Q: What does r2SCAN meta-GGA give for a neutral Rb vacancy defect in tetragonal RbMnCl$_2$Br (space group I4/mcm, No. 140) (simulation box of 40 atoms)?
A: The mean outward shift of the defect site's first shell of neighbours is 0.039 Å and the largest shift of a host atom is 0.135 Å.

Q: What does DFT (PBEsol) give for a neutral Sc vacancy defect in tetragonal Mg$_7$Sc (space group I4/mmm, No. 139) (Mg-rich environment, 72 atoms per supercell)?
A: The defect formation energy is 1.14 eV.

Q: What does HISS give for a film with its surfaces parallel to the (110) planes of CaLaCuGa (~10 Å thick, outermost Ca replaced by Mg)?
A: The calculated band gap is 0.00 eV.

Q: What does r2SCAN meta-GGA give for orthorhombic InGa$_3$AsPSb$_2$ (space group I2$_1$2$_1$2$_1$, No. 24)?
A: The volume is 26.5 Å³/atom.

Task: estimate the DFT (PBEsol) result for a film with its surfaces parallel to the (110) planes of ZrAu$_2$ (slab thickness of about 10 Å).
Answer: density of states within about 0.2 eV of the Fermi level 0.483 states/eV per atom

Q: What does DFT (PBEsol) give for orthorhombic Zr$_8$Cr$_3$Pt (space group C222, No. 21)?
A: The volume is 19.0 Å³/atom.

Task: estimate the HSE06 hybrid DFT result for the (100) orthorhombic TiW$_2$NbO$_8$ surface (space group Cmmm, No. 65) (film thickness 10.1 Å).
Answer: work function 3.93 eV

Task: estimate the r2SCAN meta-GGA result for the (100) orthorhombic LiLaSn$_2$ surface (space group Cmcm, No. 63) (film thickness 11.3 Å).
Answer: surface energy 0.82 J/m2

Task: estimate the HSE06 hybrid DFT result for La-site Sr in monoclinic La$_2$C$_2$N$_4$O (space group C2/c, No. 15) (substitution level 1/8).
Answer: substitution energy 3.83 eV

Q: What does PET-OMat-S (machine-learned potential) give for triclinic RbSe$_3$ (space group P-1, No. 2)?
A: The shear modulus (Hill average) is 3.94 GPa, the Young's modulus (Hill average) is 10.20 GPa, the highest zone-centre vibration of the computed cell is 250.3 cm⁻¹, the Poisson's ratio (Hill average) is 0.293, the longitudinal speed of sound in a polycrystal is 1.894 km/s and the transverse speed of sound in a polycrystal is 1.024 km/s.

Task: estimate the r2SCAN+D3(BJ) result for Al substituting for Sn (next to 6 S) in Sn5S6Se4 (space group Cm) (1 in 10).
Answer: lattice constant a 13.45 Å, lattice constant b 3.703 Å, lattice constant c 14.20 Å, mean distance from the doped site to its 6 nearest neighbours 2.469 Å and change in volume per atom -3.559 %

Task: estimate the mBEEF result for W substituting for Au in L12 AuCu3 (space group Pm-3m) (1 in 8).
Answer: density of states within about 0.4 eV of the Fermi level 0.367 states/eV per atom